DFT results

r²SCANh run on perovskite CeFeO₃ finished: max. atomic moment = 3.92 μB, magnetization = 0.00 T
r²SCAN+U+rVV10 run on KTiCl₃ (C2/m) finished: max. atomic moment = 1.49 μB, magnetization = 0.00 T, min(E_non-FM) − EFM = -88 meV per magnetic atom
r²SCAN+rVV10 run on K₂V(BO₃)₂ (R3̄m) (remark: the magnetic order is undecided) finished: max. atomic moment = 0.83 μB, magnetization = 0.09 T, min(E_non-FM) − EFM = 0.0 meV per magnetic atom
DFT-r2SCAN run on GdTiVN₄ (Amm2) finished: max. atomic moment = 6.86 μB, magnetization = 1.08 T, abs((N_↑ − N_↓)/(N_↑ + N_↓)) at EF = 32 %, min(E_non-FM) − EFM = 1 meV per magnetic atom
DFT-r2SCAN run on La2AgIn (P4/mmm) finished: max. atomic moment = 0.11 μB, magnetization = 0.05 T, abs((N_↑ − N_↓)/(N_↑ + N_↓)) at EF = 0.0 %, min(E_non-FM) − EFM = 4 meV per magnetic atom
r²SCAN+rVV10 run on LiEuCl₃ (Cmcm) (remark: the magnetic order is undecided) finished: max. atomic moment = 6.87 μB, magnetization = 0.76 T, min(E_non-FM) − EFM = 1 meV per magnetic atom
r²SCAN+U+rVV10 run on MnCl2 (I-42d) finished: max. atomic moment = 4.32 μB, magnetization = 0.00 T, min(E_non-FM) − EFM = -49 meV per magnetic atom
r²SCAN+U run on K₂MnPdCl₆ (P2₁/c) finished: max. atomic moment = 4.44 μB, magnetization = 0.00 T, min(E_non-FM) − EFM = -93 meV per magnetic atom